When a sheet of VCrCl6 (-0.5% uniaxial strain in its plane, at right angles to a shortest lattice vector) is calculated with PET-OMat-S (machine-learned potential), the strain-induced change in total energy is 0.082 meV atom⁻¹ and the uniaxial stress as force per unit width (positive for tension) is -0.139 N/m.
We ran rev-vdW-DF2 on 1T-PtS2 ((0001) in-plane biaxial strain of -1.2%) and found that its strain-induced change in total energy is 3.406 meV atom⁻¹ and its mean in-plane normal stress in the tension-positive convention is -2.498 GPa.
We ran rigid-ion Morse (force field) on BaSrZr2O6 (Amm2, No. 38) (sheared by +4.5% between the [010] and [001] axes) (remark: doubtful) and found that its strain-induced change in total energy is 14.31 meV atom⁻¹ and its shear component of the stress tensor is 7.023 GPa.
When CoNi3Si4 (Pmc21) (+2.4% biaxial strain in the (001) plane, other dimensions held) is calculated with GFN1-xTB (tight binding) (remark: doubtful: it relaxed to a cell whose proportions differ from the given one's by over 8%), the strain-induced change in total energy is 10.72 meV atom⁻¹ and the mean in-plane normal stress in the tension-positive convention is 4.565 GPa.
When ordered Zr0.25Ti0.75Si (Pm, No. 6) (uniaxially strained by -2% along [010]) is calculated with MACE-MPA-0 (machine-learned potential), the strain-induced change in total energy is 3.924 meV atom⁻¹ and the σ_uniaxial (tensile > 0) is -3.966 GPa.
We ran PBEsol on LaTaN2O (Fmmm, No. 69) (uniaxially strained by +1% along [010]) and found that its strain-induced change in total energy is 1.195 meV atom⁻¹ and its σ_uniaxial (tensile > 0) is 3.103 GPa.
We ran MACE-MPA-0 (machine-learned potential) on CsRbZrF6 (P-3m1, No. 164) (uniaxial strain ∥ [1-100]: +1.5%, transverse dimensions constant) and found that its strain-induced change in total energy is 0.425 meV atom⁻¹ and its σ_uniaxial (tensile > 0) is 0.420 GPa.
When Zr2PtNi (Amm2, No. 38) ((001) in-plane biaxial strain of -1.5%) is calculated with PET-OMAD-S (machine-learned potential), the strain-induced change in total energy is 5.476 meV atom⁻¹ and the mean in-plane normal stress in the tension-positive convention is -3.424 GPa.
We ran PBE on ordered Si0.5Ge0.25Sn0.25 (P-4m2, No. 115) ((001) in-plane biaxial strain of +1.2%) and found that its strain-induced change in total energy is 2.543 meV atom⁻¹ and its mean in-plane normal stress in the tension-positive convention is 1.330 GPa.
When TaW3S6Te2 (P3m1) (+0.75% uniaxial strain along [1-100]) is calculated with PBE+D3(BJ), the strain-induced change in total energy is 0.432 meV atom⁻¹ and the σ_uniaxial (tensile > 0) is 0.870 GPa.
We ran MACE-MPA-0 (machine-learned potential) on Ru5Pt (Pmmn, No. 59) (biaxially strained by +1.5% in the (001) plane, cell otherwise fixed) and found that its strain-induced change in total energy is 15.02 meV atom⁻¹ and its mean in-plane normal stress in the tension-positive convention is 10.91 GPa.
When GeSi2O6 (C2, No. 5) (uniaxially strained by +2.4% along [001]) is calculated with rigid-ion Morse (force field), the strain-induced change in total energy is 1.808 meV atom⁻¹ and the σ_uniaxial (tensile > 0) is 1.712 GPa.
When ordered HgS0.5Se0.5 (P3m1, No. 156) ((0001) in-plane biaxial strain of -2.4%) is calculated with PBEsol+D3(BJ), the strain-induced change in total energy is 6.666 meV atom⁻¹ and the mean in-plane normal stress in the tension-positive convention is -1.635 GPa.
We ran PBE on PtNi4Zn5 (C2/m) (-1.5% uniaxial strain along [100]) (remark: doubtful: it includes the strain energy of another functional's geometry) and found that its strain-induced change in total energy is 3.040 meV atom⁻¹.
When B2 RbI ((001) in-plane biaxial strain of +2%) is calculated with r2SCAN, the strain-induced change in total energy is 3.037 meV atom⁻¹ and the mean in-plane normal stress in the tension-positive convention is 0.623 GPa.
We ran SevenNet-0 (machine-learned potential) on Sc5InN6 (Cmmm, No. 65) (sheared by +4.5% between the [100] and [001] axes) and found that its strain-induced change in total energy is 8.482 meV atom⁻¹ and its shear component of the stress tensor is 5.166 GPa.